Relaxed structures from a DFT study of interstitial Ag at the 90° Shockley partial in Ge (Fd-3m)

They can include metastable forms and reference structures, such as a clean host or a free molecule. Learned potentials proposed many of the starting structures, and made any amorphous part.

The defect in the dipole's cell (AgGe576, charge -1), relaxed in r2SCAN:
577
Lattice="19.6782 -19.7375 0.0104 21.9969 19.7375 -0.0297 0 0 16.0607" pbc="T T T"
Ge 20.514 -16.864 0.017
Ge 22.791 -16.02 0.014
Ge 22.695 -13.564 0.007
Ge 18.048 -12.75 0.007
Ge 24.973 -12.696 0.004
Ge 10.994 -10.28 0.02
Ge 18.016 -10.281 0.005
Ge 24.945 -10.254 0
Ge 20.337 -9.459 0.004
Ge 20.368 -6.996 0.004
Ge 15.728 -6.166 -0.002
Ge 22.692 -6.17 0
Ge 29.573 -6.192 0.014
Ge 8.61 -6.142 0.007
Ge 15.83 -3.695 -0.001
Ge 22.796 -3.708 0.002
Ge 29.61 -3.747 0.021
Ge 3.844 -2.884 0.028
Ge 18.201 -2.884 -0.002
Ge 25.126 -2.883 -0.007
Ge 18.516 -0.43 0.005
Ge 7.675 2.916 -0.007
Ge 21.145 2.868 -0.002
Ge 14.357 3.02 0.013
Ge 30.595 3.588 0.042
Ge 23.493 3.695 -0.004
Ge 37.83 3.684 -0.022
Ge 16.658 3.766 -0.001
Ge 30.635 6.091 0.017
Ge 16.718 6.203 0.002
Ge 23.606 6.157 -0.003
Ge 19.022 7.01 -0.005
Ge 25.948 6.967 -0.003
Ge 32.975 6.962 -0.001
Ge 25.98 9.437 -0.004
Ge 19.043 9.459 -0.002
Ge 14.456 10.261 0.018
Ge 21.355 10.264 -0.001
Ge 28.312 10.257 0.005
Ge 14.43 12.694 0.049
Ge 21.326 12.714 0.005
Ge 28.289 12.736 -0.007
Ge 16.716 13.519 -0.022
Ge 23.628 13.552 -0.006
Ge 23.541 16.01 -0.004
Ge 18.897 16.826 -0.023
Ge 3.552 -0.417 0.109
Ge 1.212 0.417 0.077
Ge 7.956 0.448 0.069
Ge 31.922 -2.983 0.153
Ge 13.923 0.642 0.272
Ge 32.447 -0.646 0.739
Ge 11.606 0.649 1.304
Ge 34.793 -0.614 1.698
Ge 11.043 3.002 1.839
Ge 12.197 -6.087 1.939
Ge 12.235 -3.58 1.871
Ge 24.326 0.399 1.936
Ge 8.716 7.068 1.935
Ge 17.04 -16.868 2.015
Ge 19.336 -16.027 2.02
Ge 19.229 -13.568 2.014
Ge 26.125 -13.528 1.996
Ge 14.5 -12.81 2.01
Ge 21.532 -12.74 2.011
Ge 14.497 -10.31 2.004
Ge 21.498 -10.282 2.008
Ge 28.376 -10.249 1.979
Ge 16.835 -9.473 2.015
Ge 30.689 -9.493 1.999
Ge 9.83 -9.426 2.026
Ge 23.801 -9.445 2.009
Ge 30.683 -7.074 2.005
Ge 16.87 -6.992 2.018
Ge 23.829 -6.993 2.007
Ge 9.84 -6.921 2.011
Ge 19.214 -6.177 2.014
Ge 26.138 -6.174 2
Ge 5.042 -3.693 2.039
Ge 19.32 -3.709 2.017
Ge 26.229 -3.721 2.001
Ge 35.219 -3.005 2.005
Ge 21.666 -2.88 2.006
Ge 28.542 -2.917 2.037
Ge 7.362 -2.825 2.044
Ge 14.677 -2.82 1.983
Ge 28.788 -0.454 1.956
Ge 21.955 -0.425 1.988
Ge 17.488 0.422 2.034
Ge 39.356 0.403 1.976
Ge 4.272 2.883 2.016
Ge 17.714 2.88 2.011
Ge 24.646 2.852 1.993
Ge 34.164 3.523 1.984
Ge 27.039 3.638 1.989
Ge 20.034 3.706 2.007
Ge 6.514 3.767 1.98
Ge 13.272 3.898 1.994
Ge 34.149 6.049 1.983
Ge 27.121 6.121 1.995
Ge 20.14 6.165 2.004
Ge 13.298 6.304 2.007
Ge 29.48 6.924 2.037
Ge 15.607 7.037 2.01
Ge 22.463 6.985 2.005
Ge 22.499 9.444 2.008
Ge 29.501 9.428 2.012
Ge 15.609 9.465 2.021
Ge 17.9 10.288 2.006
Ge 24.82 10.272 2.002
Ge 17.859 12.733 2.004
Ge 24.799 12.739 2.004
Ge 20.152 13.552 2
Ge 27.118 13.576 2.004
Ge 20.049 16.003 1.991
Ge 22.331 16.84 1.99
Ge 22.019 19.303 1.996
Ge 32.972 -6.28 2.1
Ge 15.177 -0.388 2.079
Ge 4.705 0.436 2.107
Ge 31.694 2.755 2.109
Ge 32.956 -3.857 2.159
Ge 7.11 -0.353 2.204
Ge 31.07 0.349 2.446
Ge 11.748 -0.359 3.605
Ge 35.759 0.352 3.816
Ge 11.134 -2.767 3.907
Ge 38.18 -0.438 3.945
Ge 27.649 0.372 3.939
Ge 9.891 3.856 3.861
Ge 9.873 6.279 3.919
Ge 20.511 -16.861 4.028
Ge 22.789 -16.017 4.029
Ge 15.722 -13.594 4.016
Ge 22.687 -13.566 4.02
Ge 18.043 -12.76 4.02
Ge 24.974 -12.733 4.014
Ge 11 -10.302 4.02
Ge 18.017 -10.292 4.017
Ge 24.935 -10.289 4.012
Ge 20.338 -9.468 4.016
Ge 27.227 -9.469 3.995
Ge 13.332 -9.437 4.004
Ge 20.371 -7.005 4.015
Ge 27.23 -7.042 4.006
Ge 13.349 -6.931 3.981
Ge 29.54 -6.309 4.009
Ge 22.69 -6.173 4.013
Ge 15.71 -6.137 4.023
Ge 8.681 -6.048 4.026
Ge 29.564 -3.905 4.022
Ge 36.324 -3.758 4.048
Ge 15.784 -3.654 4.031
Ge 22.792 -3.715 4.008
Ge 8.675 -3.532 4.019
Ge 3.8 -2.891 4.03
Ge 18.177 -2.868 4.026
Ge 25.113 -2.891 4.003
Ge 3.477 -0.426 4.034
Ge 25.336 -0.434 3.983
Ge 1.139 0.412 4.013
Ge 20.86 0.413 4.029
Ge 28.154 2.806 4.033
Ge 35.481 2.823 3.967
Ge 14.293 2.908 3.979
Ge 21.154 2.868 4.01
Ge 7.629 3.015 4.013
Ge 16.604 3.713 4.015
Ge 23.503 3.69 3.999
Ge 37.807 3.675 3.985
Ge 16.695 6.168 4.017
Ge 23.617 6.155 4.003
Ge 32.992 6.924 4.001
Ge 19.004 6.989 4.011
Ge 25.959 6.973 3.998
Ge 12.16 7.074 4.012
Ge 19.03 9.443 4.012
Ge 12.152 9.491 4.018
Ge 25.999 9.452 4.001
Ge 14.466 10.245 4.038
Ge 21.337 10.268 4.011
Ge 28.336 10.294 4.01
Ge 21.302 12.726 4.01
Ge 28.34 12.789 4.003
Ge 16.714 13.535 4.025
Ge 23.606 13.55 4.005
Ge 23.501 16.008 4.001
Ge 18.899 16.845 4.002
Ge 18.491 -0.413 4.083
Ge 14.039 0.444 4.059
Ge 30.6 3.576 4.144
Ge 30.636 6.08 4.074
Ge 14.449 12.665 4.073
Ge 31.791 -3.003 4.177
Ge 8.083 0.631 4.296
Ge 31.205 -0.654 4.72
Ge 10.381 0.645 5.343
Ge 28.894 -0.655 5.756
Ge 10.93 2.987 5.87
Ge 17.014 -16.875 6.033
Ge 19.319 -16.041 6.035
Ge 19.218 -13.579 6.032
Ge 26.122 -13.513 6.036
Ge 14.549 -12.753 6.026
Ge 21.523 -12.752 6.03
Ge 14.523 -10.273 6.011
Ge 21.486 -10.294 6.027
Ge 28.382 -10.26 5.998
Ge 16.856 -9.456 6.023
Ge 23.789 -9.466 6.019
Ge 30.682 -9.462 6.034
Ge 9.827 -9.428 6.021
Ge 16.886 -6.985 6.019
Ge 23.809 -7.018 6.021
Ge 30.677 -7.042 6.041
Ge 9.839 -6.929 6.025
Ge 19.227 -6.174 6.021
Ge 26.113 -6.213 6.014
Ge 12.191 -6.095 6.006
Ge 26.168 -3.777 6.016
Ge 5.024 -3.714 6.022
Ge 19.335 -3.712 6.02
Ge 12.222 -3.591 5.982
Ge 28.469 -3.035 6.003
Ge 21.68 -2.88 6.018
Ge 35.162 -2.901 6.038
Ge 7.324 -2.824 6.012
Ge 21.969 -0.426 6.028
Ge 34.888 -0.43 5.953
Ge 4.53 0.431 6.049
Ge 24.299 0.415 6.008
Ge 39.334 0.396 5.973
Ge 4.274 2.895 6.023
Ge 17.7 2.872 6.026
Ge 24.622 2.867 6.016
Ge 13.237 3.748 5.997
Ge 20.03 3.697 6.016
Ge 26.992 3.68 6.012
Ge 34.306 3.669 6.012
Ge 6.522 3.791 6.039
Ge 27.102 6.15 6.015
Ge 34.22 6.146 6.005
Ge 13.268 6.193 6.004
Ge 20.137 6.159 6.017
Ge 8.73 7.045 5.954
Ge 15.574 6.995 6.028
Ge 22.465 6.975 6.01
Ge 29.455 6.964 6.045
Ge 15.592 9.435 6.046
Ge 22.499 9.435 6.009
Ge 29.492 9.452 6.023
Ge 17.89 10.263 6.023
Ge 24.82 10.259 6.009
Ge 17.859 12.71 6.026
Ge 24.792 12.725 6.005
Ge 20.146 13.556 6.016
Ge 27.11 13.558 6.006
Ge 20.052 16.014 6.018
Ge 22.338 16.846 6.013
Ge 22.038 19.313 5.993
Ge 32.976 -6.265 6.083
Ge 32.948 -3.845 6.135
Ge 14.632 -2.817 6.065
Ge 6.826 -0.384 6.11
Ge 17.314 0.427 6.093
Ge 31.977 2.805 6.13
Ge 14.891 -0.348 6.201
Ge 32.588 0.391 6.4
Ge 10.237 -0.389 7.617
Ge 27.908 0.337 7.843
Ge 10.854 -2.804 7.912
Ge 9.89 3.842 7.909
Ge 20.509 -16.866 8.043
Ge 22.787 -16.024 8.041
Ge 15.734 -13.578 8.044
Ge 22.692 -13.567 8.038
Ge 18.05 -12.747 8.044
Ge 24.97 -12.7 8.035
Ge 10.992 -10.27 8.027
Ge 18.017 -10.279 8.037
Ge 24.941 -10.259 8.031
Ge 13.341 -9.461 8.021
Ge 20.338 -9.458 8.035
Ge 27.241 -9.442 8.006
Ge 13.376 -6.971 7.998
Ge 20.368 -6.995 8.035
Ge 27.258 -7.006 8.022
Ge 15.729 -6.165 8.03
Ge 22.692 -6.17 8.031
Ge 29.563 -6.209 8.044
Ge 8.611 -6.142 8.034
Ge 29.588 -3.772 8.048
Ge 36.299 -3.755 8.042
Ge 8.53 -3.666 8.024
Ge 15.831 -3.694 8.03
Ge 22.794 -3.708 8.031
Ge 3.843 -2.882 8.043
Ge 18.202 -2.884 8.029
Ge 25.124 -2.885 8.022
Ge 18.515 -0.43 8.036
Ge 25.492 -0.438 7.952
Ge 38.328 -0.438 8.033
Ge 1.197 0.414 8.032
Ge 20.846 0.414 8.016
Ge 36.008 0.403 7.953
Ge 28.189 2.805 7.974
Ge 35.521 2.844 8.023
Ge 7.675 2.916 8.021
Ge 21.145 2.867 8.028
Ge 14.357 3.02 8.046
Ge 23.492 3.695 8.026
Ge 37.837 3.691 8.032
Ge 16.658 3.766 8.032
Ge 30.637 6.09 8.033
Ge 16.719 6.203 8.035
Ge 23.605 6.157 8.025
Ge 9.865 6.264 7.963
Ge 12.163 7.04 8.007
Ge 19.023 7.01 8.026
Ge 25.947 6.968 8.027
Ge 32.973 6.977 7.987
Ge 25.98 9.438 8.024
Ge 12.158 9.462 8.015
Ge 19.044 9.459 8.03
Ge 21.354 10.267 8.015
Ge 28.313 10.258 8.035
Ge 21.325 12.719 8.009
Ge 28.29 12.736 8.022
Ge 16.709 13.538 8.028
Ge 23.627 13.555 8.013
Ge 23.54 16.014 8.01
Ge 18.889 16.831 8.029
Ge 3.545 -0.414 8.091
Ge 7.958 0.447 8.093
Ge 30.598 3.584 8.06
Ge 14.456 10.265 8.053
Ge 14.428 12.699 8.089
Ge 31.888 -3.009 8.167
Ge 13.923 0.642 8.303
Ge 32.423 -0.67 8.633
Ge 11.605 0.649 9.336
Ge 34.667 -0.551 9.746
Ge 12.233 -3.58 9.902
Ge 11.042 3.002 9.87
Ge 19.228 -13.578 10.048
Ge 26.125 -13.529 10.026
Ge 14.503 -12.805 10.05
Ge 21.529 -12.745 10.044
Ge 14.501 -10.307 10.039
Ge 21.495 -10.287 10.04
Ge 28.376 -10.248 10.01
Ge 16.837 -9.471 10.048
Ge 30.69 -9.488 10.031
Ge 9.83 -9.43 10.048
Ge 23.797 -9.449 10.04
Ge 30.683 -7.069 10.039
Ge 16.872 -6.99 10.05
Ge 23.823 -6.998 10.038
Ge 9.839 -6.923 10.038
Ge 19.215 -6.176 10.045
Ge 26.132 -6.181 10.031
Ge 12.195 -6.086 9.97
Ge 19.321 -3.708 10.048
Ge 26.218 -3.73 10.032
Ge 21.668 -2.881 10.037
Ge 14.676 -2.819 10.015
Ge 28.76 -0.474 9.97
Ge 21.954 -0.425 10.017
Ge 24.323 0.4 9.965
Ge 39.478 0.377 10.02
Ge 4.268 2.881 10.042
Ge 17.715 2.879 10.043
Ge 24.649 2.853 10.02
Ge 27.043 3.637 10.013
Ge 34.123 3.638 9.962
Ge 20.036 3.705 10.038
Ge 6.512 3.766 10.007
Ge 13.271 3.899 10.026
Ge 27.123 6.12 10.022
Ge 34.132 6.127 9.981
Ge 20.142 6.163 10.034
Ge 13.298 6.305 10.039
Ge 15.607 7.039 10.042
Ge 22.464 6.988 10.032
Ge 8.716 7.068 9.965
Ge 22.5 9.448 10.031
Ge 29.502 9.423 10.04
Ge 17.901 10.289 10.037
Ge 24.821 10.274 10.029
Ge 17.864 12.735 10.038
Ge 24.798 12.74 10.028
Ge 20.168 13.525 10.015
Ge 27.118 13.578 10.03
Ge 20.088 15.962 10.002
Ge 22.357 16.834 10.012
Ge 22.103 19.3 9.983
Ge 17.049 -16.909 10.06
Ge 19.333 -16.037 10.057
Ge 32.968 -6.257 10.134
Ge 5.04 -3.691 10.061
Ge 28.526 -2.931 10.062
Ge 35.2 -2.928 10.068
Ge 7.361 -2.826 10.07
Ge 15.176 -0.387 10.112
Ge 4.689 0.431 10.115
Ge 17.488 0.422 10.066
Ge 31.696 2.756 10.128
Ge 29.485 6.917 10.062
Ge 15.61 9.467 10.054
Ge 32.949 -3.828 10.194
Ge 7.099 -0.354 10.222
Ge 31.046 0.333 10.402
Ge 11.743 -0.358 11.637
Ge 33.884 0.778 11.778
Ge 11.131 -2.767 11.937
Ge 9.888 3.857 11.891
Ge 9.874 6.28 11.949
Ge 15.703 -13.66 12.049
Ge 24.974 -12.734 12.044
Ge 18.008 -10.311 12.048
Ge 24.935 -10.29 12.042
Ge 20.33 -9.478 12.047
Ge 27.227 -9.469 12.025
Ge 13.329 -9.436 12.035
Ge 20.367 -7.012 12.046
Ge 27.228 -7.042 12.037
Ge 13.347 -6.93 12.012
Ge 29.537 -6.304 12.041
Ge 22.686 -6.177 12.044
Ge 22.791 -3.718 12.041
Ge 25.111 -2.893 12.036
Ge 38.522 -0.566 12.027
Ge 25.331 -0.434 12.012
Ge 1.169 0.402 12.041
Ge 27.642 0.367 11.96
Ag 36.377 0.509 12.006
Ge 14.292 2.908 12.009
Ge 21.159 2.868 12.041
Ge 35.295 2.921 11.99
Ge 7.624 3.015 12.043
Ge 37.748 3.571 12.016
Ge 16.603 3.712 12.045
Ge 23.508 3.692 12.03
Ge 16.696 6.166 12.047
Ge 23.619 6.159 12.033
Ge 32.983 6.938 12.033
Ge 19.005 6.986 12.04
Ge 25.964 6.973 12.028
Ge 12.161 7.078 12.042
Ge 19.034 9.439 12.039
Ge 12.156 9.497 12.049
Ge 26 9.453 12.031
Ge 21.342 10.261 12.04
Ge 28.337 10.292 12.039
Ge 21.312 12.715 12.038
Ge 28.337 12.789 12.033
Ge 23.614 13.545 12.035
Ge 16.724 13.568 12.048
Ge 23.515 16.002 12.03
Ge 19.013 16.763 12.039
Ge 20.517 -16.872 12.06
Ge 22.791 -16.021 12.06
Ge 22.688 -13.569 12.051
Ge 18.023 -12.786 12.051
Ge 10.994 -10.296 12.053
Ge 8.68 -6.054 12.057
Ge 15.709 -6.136 12.054
Ge 29.557 -3.898 12.054
Ge 15.785 -3.653 12.062
Ge 36.376 -3.712 12.068
Ge 8.671 -3.534 12.051
Ge 3.81 -2.891 12.06
Ge 18.178 -2.868 12.057
Ge 3.496 -0.426 12.063
Ge 18.494 -0.414 12.114
Ge 14.035 0.444 12.091
Ge 20.864 0.412 12.061
Ge 28.153 2.8 12.058
Ge 30.636 6.068 12.103
Ge 14.468 10.261 12.068
Ge 14.458 12.686 12.101
Ge 31.779 -2.983 12.214
Ge 30.598 3.556 12.174
Ge 8.062 0.627 12.327
Ge 31.19 -0.629 12.753
Ge 10.367 0.642 13.372
Ge 28.88 -0.655 13.785
Ge 34.825 -0.429 13.923
Ge 10.924 2.984 13.899
Ge 14.543 -12.761 14.048
Ge 14.522 -10.278 14.037
Ge 28.383 -10.259 14.028
Ge 23.789 -9.467 14.049
Ge 16.886 -6.988 14.048
Ge 26.112 -6.214 14.045
Ge 12.189 -6.095 14.036
Ge 26.167 -3.779 14.049
Ge 12.22 -3.591 14.012
Ge 28.466 -3.033 14.038
Ge 21.681 -2.88 14.05
Ge 35.169 -2.888 14.043
Ge 7.322 -2.824 14.048
Ge 24.305 0.415 14.042
Ge 39.515 0.374 14.02
Ge 24.627 2.868 14.048
Ge 13.233 3.745 14.026
Ge 20.032 3.697 14.046
Ge 27 3.676 14.045
Ge 27.105 6.147 14.047
Ge 13.267 6.191 14.033
Ge 20.139 6.159 14.047
Ge 8.731 7.046 13.984
Ge 22.466 6.977 14.043
Ge 22.499 9.438 14.045
Ge 17.893 10.259 14.046
Ge 24.821 10.258 14.042
Ge 17.868 12.703 14.039
Ge 24.792 12.725 14.04
Ge 27.109 13.558 14.04
Ge 17.028 -16.919 14.054
Ge 19.319 -16.047 14.062
Ge 19.22 -13.586 14.06
Ge 26.122 -13.513 14.066
Ge 21.523 -12.753 14.059
Ge 21.486 -10.296 14.057
Ge 16.853 -9.459 14.051
Ge 30.683 -9.458 14.064
Ge 9.829 -9.439 14.064
Ge 23.808 -7.02 14.052
Ge 30.678 -7.037 14.07
Ge 9.838 -6.936 14.062
Ge 32.975 -6.254 14.111
Ge 19.226 -6.175 14.051
Ge 5.022 -3.713 14.058
Ge 19.335 -3.713 14.051
Ge 14.63 -2.818 14.095
Ge 21.974 -0.427 14.061
Ge 4.513 0.426 14.1
Ge 17.315 0.427 14.123
Ge 4.272 2.893 14.058
Ge 17.701 2.872 14.055
Ge 34.254 3.73 14.076
Ge 6.521 3.789 14.071
Ge 34.198 6.185 14.06
Ge 15.573 6.995 14.055
Ge 29.459 6.957 14.078
Ge 15.593 9.436 14.071
Ge 29.492 9.447 14.055
Ge 20.168 13.519 14.062
Ge 20.099 15.96 14.069
Ge 22.369 16.837 14.053
Ge 22.158 19.31 14.078
Ge 32.956 -3.829 14.161
Ge 6.814 -0.385 14.154
Ge 14.891 -0.349 14.231
Ge 31.958 2.794 14.181
Ge 32.547 0.377 14.545
Ge 10.234 -0.39 15.649
Ge 10.853 -2.804 15.944
Ge 27.924 0.339 15.88
Ge 36.019 0.385 15.887
Ge 9.89 3.842 15.94
Ge 13.34 -9.463 16.049
Ge 27.247 -9.435 16.036
Ge 13.375 -6.973 16.026
Ge 36.314 -3.782 16.033
Ge 25.504 -0.438 15.988
Ge 38.344 -0.443 15.988
Ge 20.847 0.414 16.047
Ge 28.19 2.807 16.018
Ge 35.514 2.824 16.037
Ge 9.865 6.264 15.993
Ge 12.163 7.039 16.036
Ge 12.157 9.46 16.043
Ge 15.731 -13.584 16.062
Ge 27.266 -6.995 16.052
Ge 8.529 -3.666 16.057
